Computed values

1. fluorinated monoclinic ZrO2(-111), with 18.0 F per nm², ligand transfer F* + HBr → Br* + HF, which hands Br to a top Zr atom (originally bonded to 5 F and 3 O), 1.33 nm² cell: rev-vdW-DF2//r2SCAN+rVV10 (remark: not checked against measurements; the starting site has a lower form; the surface is metastable, as it has a lower form) adsorption energy before reaction (negative if bound) -0.26 eV
2. Si(100)-(2×1), with one F on each dimer atom, etch step (*Ge)2(*GeF)SiF + HF(g) → (*Ge)2SiF2 + *GeHF (HF breaking the Si-Ge dimer bond; Ge in place of three of the site's Si neighbours), 1.18 nm² cell: r2SCAN+rVV10 (remark: not checked against measurements) adsorption energy before reaction (negative if bound) -0.49 eV, reaction energy (from the separated reactants to the product) -1.69 eV
3. clean Ge(001)-2×1 at an in-plane strain of −3.0%, reaction SiH4(g) → SiH3* + H* (dissociative adsorption) at the two atoms of one dimer (bare Ge and bare Ge), surface cell area 2.41 nm²: HSE06-D3(BJ)//r2SCAN+rVV10 (remark: not checked against measurements) adsorption energy before reaction (negative if bound) -0.42 eV, reaction energy (from the separated reactants to the product) -1.59 eV
4. amorphous SiO2 surface with 1.4 free OH/nm², etch step (*O)2SiF2 + H2O(g) → (*O)SiF2(OH) + *OH (H2O breaking the Si-O back bond; once the site has reacted with 1 HF), at the Si atom initially bonded to two F (1.58, 1.58 Å) and two O (1.59, 1.60 Å), 1.60 Å bond cleaved, 1.45 nm² surface cell: RPBE//r2SCAN+rVV10 (remark: not checked against measurements; one patch of a glass that a learned potential made; one site of one small amorphous model; the surface is metastable, as it has a lower form) adsorption energy before reaction (negative if bound) 0.15 eV, reaction energy (from the separated reactants to the product) 0.27 eV, reaction energy (from the separated reactants to the product, at the best site found) -0.50 eV
5. hydrogen-passivated silicon (001) 2×1 surface with one buried C atom just under the reaction site, reaction H(g) + H* → H2(g) (abstraction by a radical) at a surface Si atom, surface cell area 2.36 nm²: HSE06-D3(BJ)//r2SCAN+rVV10 (remark: not checked against measurements) adsorption energy before reaction (negative if bound) 0.00 eV, reaction energy (from the separated reactants to the separated products) -0.97 eV, reaction energy (from the separated reactants to the adsorbed products, before desorption) -1.04 eV, desorption energy of the gaseous product 0.07 eV
6. hydroxylated anatase TiO2(001), with 4.7 terminal OH per nm², reaction OH* + EtSH → SEt* + H2O (surface group's replacement), 1.28 nm² cell: RPBE//r2SCAN+rVV10 (remark: not checked against measurements) adsorption energy before reaction (negative if bound) 0.23 eV, reaction energy (from the separated reactants to the separated products) 0.63 eV, reaction energy (from the separated reactants to the adsorbed products, before desorption) 1.03 eV, desorption energy of the gaseous product -0.40 eV
7. fluorinated monoclinic HfO2(-111) surface at a F coverage of 18.3 nm⁻², ligand transfer F* + Al(CH3)3 → CH3* + AlF(CH3)2, which hands CH3 to a top Hf atom (originally bonded to 5 F and 3 O), surface unit cell of 1.31 nm²: rev-vdW-DF2//r2SCAN+rVV10 (remark: not checked against measurements; the starting site has a lower form; the surface is metastable, as it has a lower form) adsorption energy before reaction (negative if bound) -0.61 eV, reaction energy (from the separated reactants to the separated products) 0.22 eV, reaction energy (from the separated reactants to the adsorbed products, before desorption) -1.19 eV, desorption energy of the gaseous product 1.41 eV
8. (100) surface of Si0.5Ge0.5 in the 2×1 reconstruction with one Cl at each end of every dimer, etch step (*Ge)(*Si)(*SiCl)GeCl + HCl(g) → (*Ge)(*SiCl)GeCl2 + *SiH (HCl breaking the Ge-Si back bond), at the Ge that starts bonded to Cl at 2.16, Si at 2.41, Si at 2.47 and Ge at 2.44 Å, whose 2.41 Å bond breaks, 1.22 nm² cell: HSE06-D3(BJ)//r2SCAN+rVV10 (remark: not checked against measurements; one random arrangement of the alloy) adsorption energy before reaction (negative if bound) -0.17 eV, reaction energy (from the separated reactants to the product, at the best site found) 0.36 eV
9. clean (2×2)-reconstructed GaN(0001) with gallium adatoms, reaction N2H4(g) → N2H3* + H* (dissociative adsorption; N2H3 goes to the Ga rest atom and H to the Ga adatom) at an adatom and the nearest rest atom (bare Ga and bare Ga), surface cell area 1.05 nm²: rev-vdW-DF2//r2SCAN+rVV10 (remark: not checked against measurements) adsorption energy before reaction (negative if bound) -1.64 eV, reaction energy (from the separated reactants to the product) -1.15 eV
10. bare Nb(110), etch step SF6(g) → 5 F (each on 3 Nb) + SF (on 3 Nb) (SF6 breaking its S-F bond), 1.23 nm² cell: r2SCAN+rVV10 (remark: not checked against measurements) adsorption energy before reaction (negative if bound) -0.23 eV, reaction energy (from the separated reactants to the product) -16.06 eV
11. beta-Si3N4 (0001) surface, 6.0 NH2/nm² + 6.0 NH/nm², reaction N-H* + Si(nPr)Cl3 → N-Si(nPr)Cl2* + HCl (first ligand exchange), surface cell area 1.50 nm²: RPBE//r2SCAN+rVV10 (remark: not checked against measurements) adsorption energy before reaction (negative if bound) 0.25 eV, reaction energy (from the separated reactants to the separated products, at the best site found) 0.72 eV
12. clean GaAs (110), reaction Zn(CH3)2(g) → ZnCH3* + CH3* (dissociative adsorption; ZnCH3 goes to the As atom and CH3 to the Ga atom) at two top atoms that surface each other across a trough (bare Ga and bare As), surface cell area 1.35 nm²: RPBE//r2SCAN+rVV10 (remark: not checked against measurements) adsorption energy before reaction (negative if bound) 0.24 eV, reaction energy (from the separated reactants to the product) 0.03 eV
13. bare α-Al2O3(0001), etch step Cl2(g) → Cl (on 1 Al) + Cl (on 1 O) (Cl2 breaking its Cl-Cl bond), 1.37 nm² cell: rev-vdW-DF2//r2SCAN+rVV10 (remark: not checked against measurements) adsorption energy before reaction (negative if bound) -0.64 eV, reaction energy (from the separated reactants to the product) -0.77 eV
14. clean Si0.75Ge0.25(001)-(2×1) at the in-plane lattice constant of Si (−1.0% strain), reaction Si2H6(g) → Si2H5* + H* (dissociative adsorption) at the two atoms of one dimer (bare Ge and bare Ge), surface cell area 2.36 nm²: r2SCAN+rVV10 (remark: not checked against measurements; one random arrangement of the alloy) adsorption energy before reaction (negative if bound) -0.59 eV, reaction energy (from the separated reactants to the product) -1.91 eV
15. hydroxylated hexagonal-phase La2O3 (0001) (OH coverage = 10.0 nm⁻²), reaction O-H* + SiMe3(NMe2) → O-SiMe3* + HNMe2 (first ligand exchange), surface cell area 1.20 nm²: HSE06-D3(BJ)//r2SCAN+rVV10 (remark: not checked against measurements) adsorption energy before reaction (negative if bound) -0.97 eV, reaction energy (from the separated reactants to the separated products) -1.31 eV, reaction energy (from the separated reactants to the adsorbed products, before desorption) -2.04 eV, desorption energy of the gaseous product 0.73 eV